Calculated properties

TaW3Mo4 (Pmmm, orthorhombic), +1.5% biaxial strain in the (100) plane, other dimensions held
functional: HSE
frequency of the lowest Γ-point optical mode (negative values denote imaginary frequencies): 99.63 1/cm

Li2AlO2F (P-3m1, trigonal)
functional: PET-OMAD-S (machine-learned potential)
G_VRH: 89.66 GPa
VRH Young's modulus: 215.5 GPa
elastic stiffness constant C11: 327.4 GPa
elastic stiffness constant C12: 64.90 GPa
elastic stiffness constant C13: 24.63 GPa
elastic stiffness constant C33: 226.5 GPa

Ta2WTi (Fm-3m, cubic)
functional: LDA
formation energy from the elements: -0.03 eV/atom

Ca2IrCuN2 (Pmmm)
functional: r²SCAN
average volume per atom: 15.9 Å³/atom